Calculated properties

LAK on r²SCAN+rVV10 geometries predicts that 2H-MoS2 (P63/mmc) with Re on 4.17% of the Mo sites (7.7×10²⁰ cm⁻³) (bulk layered crystal, periodic array of neutral dopants, at the undoped r2SCAN+rVV10 lattice, no spin-orbit coupling) (remark: the same calculation in HSE06 missed its lab check) has an optical effective mass along c (undoped host with as many electrons in rigid bands) of 1.13 m_e and an optical effective mass perpendicular to c (undoped host with as many electrons in rigid bands) of 0.622 m_e.

TASK on r²SCAN+rVV10 geometries gives 2H-MoS₂:Sb (P63/mmc, [Sb] = 7.7×10²⁰ cm⁻³, 2.08% of S sites) (periodically doped bulk layered solid, neutral dopants, cell held at the pristine r2SCAN+rVV10 size and shape, no spin-orbit interaction) (remark: the same calculation in HSE06 missed its lab check) an optical effective mass along c (undoped host with as many holes in rigid bands) of 1.02 m_e and an optical effective mass perpendicular to c (undoped host with as many holes in rigid bands) of 0.748 m_e.

r2SCAN gives As-doped ZnO (P63mc, 2.78% of Zn sites substituted, 1.2×10²¹ cm⁻³) (neutral dopant superlattice, lattice fixed at the undoped r2SCAN value, Cs site, without SOC) (remark: the same calculation in HSE06 missed its lab check; another form is close in energy, and other methods may prefer it) an optical effective mass along c (undoped host with as many electrons in rigid bands) of 0.457 m_e and an optical effective mass perpendicular to c (undoped host with as many electrons in rigid bands) of 0.477 m_e.

TASK on r²SCAN geometries gives GaAlAs2 (P-4m2) with Mg on 12.5% of the Al sites (1.4×10²¹ cm⁻³) (ordered alloy, periodic array of neutral dopants, at the undoped r2SCAN lattice, no spin-orbit coupling) (remark: the same calculation in HSE06 missed its lab check) an optical effective mass along c (undoped host with as many holes in rigid bands) of 0.503 m_e and an optical effective mass perpendicular to c (undoped host with as many holes in rigid bands) of 0.503 m_e.

r2SCAN predicts that Zn₂SnO₄ (P₄₁₂₂) doped with Cl on 1.56% of the O sites (7.7×10²⁰ cm⁻³) (periodic array of neutral dopants, site beside 3 Zn and 1 Sn, at the undoped r2SCAN lattice, no spin-orbit coupling) (remark: the same calculation in HSE06 missed its lab check) has an optical effective mass along c (undoped host with as many electrons in rigid bands) of 0.403 m_e and an optical effective mass perpendicular to c (undoped host with as many electrons in rigid bands) of 0.397 m_e.

LAK on r²SCAN+rVV10 geometries predicts that 2H-WS₂:Sb (P63/mmc, [Sb] = 7.7×10²⁰ cm⁻³, 2.08% of S sites) (periodically doped bulk layered solid, neutral dopants, cell held at the pristine r2SCAN+rVV10 size and shape, no spin-orbit interaction) (remark: the same calculation in HSE06 missed its lab check) has an optical effective mass along c (undoped host with as many holes in rigid bands) of 0.933 m_e and an optical effective mass perpendicular to c (undoped host with as many holes in rigid bands) of 0.716 m_e.

LAK on r²SCAN geometries gives antimony-doped GeO₂ in the rutile (P42/mnm) structure (Sb on 2.08% of Ge sites, 7.5×10²⁰ Sb atoms per cm³) (neutral dopants on a regular lattice, r2SCAN cell of the dopant-free crystal, SOC off) (remark: the same calculation in HSE06 missed its lab check) an optical effective mass along c (undoped host with as many electrons in rigid bands) of 0.360 m_e and an optical effective mass perpendicular to c (undoped host with as many electrons in rigid bands) of 0.449 m_e.

LAK on r²SCAN geometries gives Si3Ge (P-4m2) with As on 1.04% of the Si sites (3.8×10²⁰ cm⁻³) (ordered alloy, periodic array of neutral dopants, site beside 2 Si and 2 Ge, at the undoped r2SCAN lattice, site symmetry mm2, no spin-orbit coupling) (remark: the same calculation in HSE06 missed its lab check; another form is close in energy, and other methods may prefer it) an optical effective mass along c (undoped host with as many electrons in rigid bands) of 0.368 m_e and an optical effective mass perpendicular to c (undoped host with as many electrons in rigid bands) of 0.487 m_e.